Calculated properties

Within DFT-r2SCAN, Cs4Au4I3Br9 [#38] (remark: doubtful) is found to have an energy of mixing from CsAuBr3 and CsAuI3 in the I4/mmm structure of -2.115 meV/atom.